Computed values

1. SrMgInAl2 (Imm2), Ba substituting for Sr, 1 in 9: SG4 density of states within about 0.4 eV of the Fermi level 0.319 states/eV per atom
2. Sb2 Si1 Te4 (No. 166), nanosheet, 1L nanosheet: hybrid DFT (HSE06) electron affinity 4.05 eV
3. Co1 Hf5 Ru4 (No. 123): BEEF-vdW (remark: doubtful: it includes the strain energy of another functional's geometry) formation energy -0.72 eV/atom
4. In1 S1 (No. 58): r2SCANh+SOC calculated widest gap near the Fermi level 2.252 eV, calculated gap between filled and empty levels 2.252 eV [measured: band gap 1.9 eV (orthorhombic)]
5. Ba2HgPSb (P-1), neutral Hg vacancy, 30-atom cell: M05 calculated widest gap near the Fermi level 1.881 eV, calculated gap between filled and empty levels 1.881 eV
6. gamma-Nb₄N₃, yttrium incorporated on the niobium sublattice (Y_{Nb}) (5-fold site), 1 in every 20 substituted: DFT (r2SCAN) lattice constant a 4.424 Å, lattice constant c 8.640 Å, mean distance from the doped site to its 5 nearest neighbours 2.294 Å, change in volume per atom 1.587 %
7. Mo1 S3 Ta1 Te1 (No. 6), neutral sulfur monovacancy (V_{S}) (site 6 of 6), calculated in a cell of 24 atoms: rVV10 density of states within about 0.4 eV of the Fermi level 0.371 states/eV per atom
8. (100)-oriented Bi1 Sc5 Se4 surface (No. 71), 7.8-Å-thick slab: BEEF-vdW work function 3.69 eV
9. (110)-oriented Nb1 Pd1 Ti2 surface (No. 123), 11.2-Å-thick slab: hybrid DFT (HSE06) (remark: doubtful: it includes the strain energy of another functional's geometry) surface energy 2.16 J/m2
10. Al2 Sc1 Si1 (No. 119): DFT-PBEsol formation energy -0.45 eV/atom
11. Ag1 Ni1 O2, slab model of the (001) surface, ~7 Å thick, indexed on the ordered crystal's axes: DFT-PBEsol lattice constant a 2.886 Å, lattice constant b 6.413 Å, mean distance to the nearest neighbour 1.911 Å, height between the outermost atoms 5.759 Å
12. CoPt3Ni2Al6 (C2/m): PBEsol+DMFT (remark: not the ground state) largest lasting moment of a d shell in the paramagnet 0.633 μB, largest instantaneous moment of a d shell 1.430 μB
13. δ-HfN: rev-vdW-DF2 density of states within about 0.4 eV of the Fermi level 0.287 states/eV per atom
14. (112̄0)-oriented Ag1 Cu2 Ni1 surface (No. 160), 6.6-Å-thick slab: MACE-MPA-0 (machine-learned potential) surface energy 1.20 J/m2
15. Ag5 As2 Cu1 S8 (No. 5): HSEsol calculated band gap 1.35 eV
16. CdSiP2 (I-42d): hybrid DFT (HSE06) calculated widest gap near the Fermi level 2.009 eV, calculated gap between filled and empty levels 2.009 eV [measured: band gap 2.2 eV]
17. Ag3 Cu1 Pd6 Sr2 (No. 187): MACE-MPA-0 (machine-learned potential) volume 19.8 Å³/atom
18. BaSr5O6 (C2/m): SevenNet-l3i5 (machine-learned potential) lowest optical phonon at the zone centre (negative if imaginary) 86.26 cm⁻¹
19. Ag1 Ca1 In1 Mg1 Se4 (No. 82): optB88-vdW electron effective mass 0.17 m_e
20. Ni1 Si2 Ta2 (No. 12): DFT (r2SCAN) lattice constant a 9.484 Å, lattice constant b 3.685 Å, lattice constant c 9.071 Å, density 11.31 g/cm³, mean distance to the nearest neighbour 2.375 Å, β of the conventional cell 118.0 °
21. La3Zn2CdGa9 (F222): DFT (r2SCAN) density 7.019 g/cm³, mean distance to the nearest neighbour 2.681 Å, lattice constant a 6.201 Å, lattice constant b 10.55 Å, lattice constant c 18.62 Å, mean distance from Zn to its 4 nearest neighbours 2.565 Å
22. (010)-oriented Ag1 In1 Sr1 Zn2 surface (No. 44), 8.7-Å-thick slab: BEEF-vdW (remark: doubtful: it includes the strain energy of another functional's geometry) surface energy 0.66 J/m2
23. Mo3 Nb1 Se4 Te4 (No. 156), iodine incorporated on the tellurium sublattice (I_{Te}) (site 2 of 4), 6.25% I doping: r2SCAN+rVV10 lattice constant a 3.459 Å, lattice constant c 27.17 Å, mean distance from the doped site to its 3 nearest neighbours 2.827 Å, change in volume per atom 0.154 %
24. Ag1 F4 Pd1 (No. 14): DFT-PBEsol formation energy -1.17 eV/atom
25. C1 Cu1 Hf3 (No. 63): DFT (r2SCAN) formation energy -0.58 eV/atom
26. Hf2Ti4In3 (C2/m), neutral Hf-on-In antisite (next to 4 Hf, 2 In and 6 Ti), 27-atom cell: r2SCAN+rVV10 density of states within about 0.4 eV of the Fermi level 0.941 states/eV per atom
27. (100)-oriented Ru1 Ta4 surface (No. 87), 10.8-Å-thick slab: HSE12s work function 3.80 eV
28. In4AlN5 (I-4m2), (100) surface, 3.4 Å film: hybrid DFT (HSE06) mean distance to the nearest neighbour 1.964 Å, distance between the film's outermost nuclei 7.772 Å, shortest distance between two atoms 1.781 Å
29. Ga2 Pt3 Sr1 (No. 191), neutral strontium antisite on the gallium site (Sr_{Ga}), 36-atom supercell, referenced to the pure elements: TM (remark: doubtful: it includes the strain energy of another functional's geometry) formation energy 3.07 eV
30. Sn6Ge5Si (P3m1), neutral Sn vacancy (site 6 of 6), 36-atom cell: HSEsol density of states within about 0.4 eV of the Fermi level 0.172 states/eV per atom
31. Au1 Cu4 In1 (No. 216), germanium incorporated on the indium sublattice (Ge_{In}), 1 in every 4 substituted: DFT (r2SCAN) substitution energy 1.00 eV
32. In3 Ti4 W1 (No. 123), neutral indium antisite on the tungsten site (In_{W}), calculated in a cell of 32 atoms: hybrid DFT (HSE06) density of states within about 0.4 eV of the Fermi level 0.481 states/eV per atom